First-principles data

orthorhombic ScSr2TaO6 (Pmm2, no. 25) by LAK -> theoretical lowest direct bandgap 2.264 eV
rock-salt calcium selenide (Fm-3m, no. 225), +3.38% [001]/[110] shear strain by GW (G₀W₀@PBE) -> theoretical lowest direct bandgap 4.529 eV [lab value: unstrained CaSe (NaCl type, Fm-3m): smallest direct gap = 4.9 eV (single crystal, 2 K, direct gap at X point)]
tetragonal Ba2Ca3As2O2 (I4/mmm, no. 139) by HSEsol -> theoretical lowest direct bandgap 1.862 eV
monoclinic GeSi2N4 (Pm, no. 6), (100) in-plane biaxial strain of -3.6% by DFT-LDA -> theoretical lowest direct bandgap 3.929 eV
monoclinic Ga4SiO8 (C2/m, no. 12) by DFT (PBE) -> theoretical lowest direct bandgap 2.255 eV
alpha-CsCl (Pm-3m) by GW (G₀W₀@PBE) -> theoretical lowest direct bandgap 7.905 eV [lab value: band gap = 8.1 eV]
BaSrZr2O6 (Pmm2) by GW (G₀W₀@PBE) -> theoretical lowest direct bandgap 5.011 eV
ZnTe (F-43m) by HSE06@PBE -> theoretical lowest direct bandgap 1.936 eV [lab value: band gap = 2.26 eV (bulk)]